{"compound": "LaPt3Sb", "space_group": "I4mm, tetragonal", "method": "r²SCAN", "unscreened plasma energy of free electrons [eV]": 3.56, "least unscreened plasma energy over polarisations [eV]": 3.49, "lowest plasmon [eV]": 12.99, "sunlight absorbed by an opaque piece [%]": 45, "daylight through a 10 nm film [%]": 25, "width of hyperbolic range [eV]": 0.00}
{"compound": "WRhPt3", "space_group": "C2/c", "method": "r²SCAN", "unscreened plasma energy of free electrons [eV]": 3.41, "least unscreened plasma energy over polarisations [eV]": 2.71, "sunlight absorbed by an opaque piece [%]": 33, "daylight through a 10 nm film [%]": 8, "width of hyperbolic range [eV]": 0.00, "mean interband ε2 from 800 to 2500 nm": 63}
{"compound": "Y2Ge", "space_group": "Cmcm, orthorhombic", "method": "r²SCAN", "unscreened plasma energy of free electrons [eV]": 1.68, "least unscreened plasma energy over polarisations [eV]": 1.45, "lowest plasmon [eV]": 14.27, "sunlight absorbed by an opaque piece [%]": 50, "daylight through a 10 nm film [%]": 23, "width of hyperbolic range [eV]": 0.00}
{"compound": "CrCoRu2", "space_group": "P4/mmm, tetragonal", "method": "r²SCAN", "unscreened plasma energy of free electrons [eV]": 6.17, "least unscreened plasma energy over polarisations [eV]": 5.47, "lowest plasmon [eV]": 9.83, "plasmonic quality −ε1/ε2 at 633 nm": 0.09, "sunlight absorbed by an opaque piece [%]": 30, "daylight through a 10 nm film [%]": 10}
{"compound": "Ba6Ag2Zn", "space_group": "Fmmm, orthorhombic", "method": "r²SCAN+rVV10", "unscreened plasma energy of free electrons [eV]": 3.03, "least unscreened plasma energy over polarisations [eV]": 2.84, "lowest plasmon [eV]": 7.74, "plasmonic quality −ε1/ε2 at 633 nm": 0.68, "sunlight absorbed by an opaque piece [%]": 45, "daylight through a 10 nm film [%]": 51}
{"compound": "Li8PbSn2", "space_group": "R-3m", "method": "r²SCAN", "unscreened plasma energy of free electrons [eV]": 4.13, "least unscreened plasma energy over polarisations [eV]": 2.91, "lowest plasmon [eV]": 12.07, "sunlight absorbed by an opaque piece [%]": 49, "daylight through a 10 nm film [%]": 41, "width of hyperbolic range [eV]": 0.00}
{"compound": "Au3Ga2Bi2", "space_group": "C2/m, monoclinic", "method": "r²SCAN", "unscreened plasma energy of free electrons [eV]": 4.78, "least unscreened plasma energy over polarisations [eV]": 4.01, "lowest plasmon [eV]": 12.02, "plasmonic quality −ε1/ε2 at 633 nm": 0.45, "sunlight absorbed by an opaque piece [%]": 33, "daylight through a 10 nm film [%]": 20}
{"compound": "Ba2Pd2Al", "space_group": "C2/c, monoclinic", "method": "r²SCAN", "unscreened plasma energy of free electrons [eV]": 2.43, "least unscreened plasma energy over polarisations [eV]": 1.71, "lowest plasmon [eV]": 7.08, "plasmonic quality −ε1/ε2 at 633 nm": 0.34, "sunlight absorbed by an opaque piece [%]": 43, "daylight through a 10 nm film [%]": 37}
{"compound": "MoPd2Pt3", "space_group": "Cmmm, orthorhombic", "method": "r²SCAN", "unscreened plasma energy of free electrons [eV]": 4.34, "least unscreened plasma energy over polarisations [eV]": 3.53, "plasmonic quality −ε1/ε2 at 633 nm": 0.28, "sunlight absorbed by an opaque piece [%]": 30, "daylight through a 10 nm film [%]": 10, "width of hyperbolic range [eV]": 0.00}
{"compound": "Hf2Ru5GaB2", "space_group": "P4/mbm, tetragonal", "method": "r²SCAN", "unscreened plasma energy of free electrons [eV]": 3.62, "least unscreened plasma energy over polarisations [eV]": 2.75, "lowest plasmon [eV]": 14.74, "sunlight absorbed by an opaque piece [%]": 49, "daylight through a 10 nm film [%]": 27, "width of hyperbolic range [eV]": 0.00}
{"compound": "NbAs", "space_group": "P63/mmc, hexagonal", "method": "r²SCAN", "unscreened plasma energy of free electrons [eV]": 3.07, "lowest plasmon [eV]": 20.84, "plasmonic quality −ε1/ε2 at 633 nm": 0.09, "sunlight absorbed by an opaque piece [%]": 42, "daylight through a 10 nm film [%]": 24, "width of hyperbolic range [eV]": 0.00}
{"compound": "LaRh2Ge", "space_group": "Cmcm", "method": "r²SCAN", "unscreened plasma energy of free electrons [eV]": 3.06, "least unscreened plasma energy over polarisations [eV]": 2.44, "lowest plasmon [eV]": 12.87, "sunlight absorbed by an opaque piece [%]": 45, "daylight through a 10 nm film [%]": 22, "width of hyperbolic range [eV]": 0.00}
{"compound": "Ag5PdTe6", "space_group": "C2/m, monoclinic", "method": "r²SCAN+rVV10", "unscreened plasma energy of free electrons [eV]": 4.29, "least unscreened plasma energy over polarisations [eV]": 3.36, "lowest plasmon [eV]": 2.74, "width of clear window above plasmon [eV]": 0.00, "plasmonic quality −ε1/ε2 at 633 nm": 1.5, "sunlight absorbed by an opaque piece [%]": 31}
{"compound": "Ti2AuGa3", "space_group": "Imm2, orthorhombic", "method": "r²SCAN", "unscreened plasma energy of free electrons [eV]": 1.96, "least unscreened plasma energy over polarisations [eV]": 1.62, "lowest plasmon [eV]": 15.19, "sunlight absorbed by an opaque piece [%]": 46, "daylight through a 10 nm film [%]": 24, "width of hyperbolic range [eV]": 0.00}
{"compound": "La2Rh5Ga4", "space_group": "Fmmm, orthorhombic", "method": "r²SCAN", "unscreened plasma energy of free electrons [eV]": 3.23, "least unscreened plasma energy over polarisations [eV]": 2.03, "lowest plasmon [eV]": 12.27, "plasmonic quality −ε1/ε2 at 633 nm": 0.08, "sunlight absorbed by an opaque piece [%]": 41, "daylight through a 10 nm film [%]": 28}
{"compound": "RhPt3Al4", "space_group": "R3, rhombohedral", "method": "r²SCAN", "unscreened plasma energy of free electrons [eV]": 4.33, "least unscreened plasma energy over polarisations [eV]": 4.20, "lowest plasmon [eV]": 21.22, "sunlight absorbed by an opaque piece [%]": 48, "daylight through a 10 nm film [%]": 30, "width of hyperbolic range [eV]": 0.00}
{"compound": "SrZnAs2", "space_group": "I4/mmm, tetragonal", "method": "r²SCAN", "unscreened plasma energy of free electrons [eV]": 4.18, "least unscreened plasma energy over polarisations [eV]": 0.38, "lowest plasmon [eV]": 2.00, "width of clear window above plasmon [eV]": 0.00, "sunlight absorbed by an opaque piece [%]": 52, "daylight through a 10 nm film [%]": 72}
{"compound": "Zr6NiIr5", "space_group": "Immm, orthorhombic", "method": "r²SCAN", "unscreened plasma energy of free electrons [eV]": 4.57, "least unscreened plasma energy over polarisations [eV]": 3.75, "lowest plasmon [eV]": 14.59, "plasmonic quality −ε1/ε2 at 633 nm": 0.15, "sunlight absorbed by an opaque piece [%]": 39, "daylight through a 10 nm film [%]": 34}
{"compound": "ZrPdPtAu", "space_group": "I-4m2, tetragonal", "method": "r²SCAN", "unscreened plasma energy of free electrons [eV]": 4.55, "least unscreened plasma energy over polarisations [eV]": 4.37, "lowest plasmon [eV]": 11.65, "interband onset [eV]": 0.70, "sunlight absorbed by an opaque piece [%]": 49, "daylight through a 10 nm film [%]": 19}
{"compound": "Y2Cu2Zn15", "space_group": "R-3m", "method": "r²SCAN", "unscreened plasma energy of free electrons [eV]": 4.17, "least unscreened plasma energy over polarisations [eV]": 3.95, "lowest plasmon [eV]": 12.73, "plasmonic quality −ε1/ε2 at 633 nm": 0.19, "sunlight absorbed by an opaque piece [%]": 34, "daylight through a 10 nm film [%]": 24}
{"compound": "ZrRu3B", "space_group": "Pm-3m", "method": "r²SCAN", "unscreened plasma energy of free electrons [eV]": 4.57, "lowest plasmon [eV]": 13.88, "sunlight absorbed by an opaque piece [%]": 50, "daylight through a 10 nm film [%]": 25, "mean interband ε2 from 800 to 2500 nm": 20}
{"compound": "Sr2PdPt3Al4", "space_group": "P-4m2, tetragonal", "method": "r²SCAN", "unscreened plasma energy of free electrons [eV]": 4.61, "least unscreened plasma energy over polarisations [eV]": 3.45, "lowest plasmon [eV]": 12.16, "plasmonic quality −ε1/ε2 at 633 nm": 0.82, "sunlight absorbed by an opaque piece [%]": 31, "daylight through a 10 nm film [%]": 34}
{"compound": "MnFeNiAl", "space_group": "F-43m, cubic", "method": "r²SCAN", "unscreened plasma energy of free electrons [eV]": 2.67, "lowest plasmon [eV]": 16.66, "sunlight absorbed by an opaque piece [%]": 45, "daylight through a 10 nm film [%]": 20, "mean interband ε2 from 800 to 2500 nm": 31}
{"compound": "ScPt9Al2", "space_group": "P4/mmm, tetragonal", "method": "r²SCAN", "unscreened plasma energy of free electrons [eV]": 4.01, "least unscreened plasma energy over polarisations [eV]": 3.37, "lowest plasmon [eV]": 21.25, "sunlight absorbed by an opaque piece [%]": 41, "daylight through a 10 nm film [%]": 11, "width of hyperbolic range [eV]": 0.00}